At the diffusion Monte Carlo on cohesion (with LDA's fixed nodes, against r2SCAN) level, SrCa2O3 (Immm) shows a ΔE_coh (DMC − DFT) of -0.12 eV per atom.